r2SCAN+rVV10 predicts that Cs4Bi2S5 (space group Cm) has an average QTAIM charge of Cs of 0.80 e, an average QTAIM charge of Bi of 1.05 e and an average QTAIM charge of S of -1.06 e.
DFT-r2SCAN gives tetragonal Zr5VAu2 (space group P-4m2) an average QTAIM charge of Zr of 0.88 e, an average QTAIM charge of V of 0.19 e and an average QTAIM charge of Au of -2.28 e.
DFT-r2SCAN gives M-fergusonite dysprosium tantalate an average QTAIM charge of Dy of 2.27 e, an average QTAIM charge of Ta of 2.95 e and an average QTAIM charge of O of -1.31 e.
DFT-r2SCAN predicts that monoclinic Ir3Cu (space group C2/m) has an average QTAIM charge of Ir of -0.12 e and an average QTAIM charge of Cu of 0.36 e.
DFT-r2SCAN gives tetragonal TaNb2V (space group P4/mmm) an average QTAIM charge of Ta of -0.16 e, an average QTAIM charge of Nb of 0.00 e and an average QTAIM charge of V of 0.16 e.
r2SCAN+rVV10 predicts that rock-salt sodium iodide has an average QTAIM charge of Na of 0.87 e and an average QTAIM charge of I of -0.87 e.
DFT-r2SCAN gives tetragonal CaPtAuGe2 (space group P4/nmm) an average QTAIM charge of Ca of 1.46 e, an average QTAIM charge of Pt of -1.28 e, an average QTAIM charge of Au of -0.69 e and an average QTAIM charge of Ge of 0.26 e.
DFT-r2SCAN gives tetragonal Sc5Co2PdIn2 (space group P4/mbm) an average QTAIM charge of Sc of 1.41 e, an average QTAIM charge of Co of -1.69 e, an average QTAIM charge of Pd of -1.91 e and an average QTAIM charge of In of -0.88 e.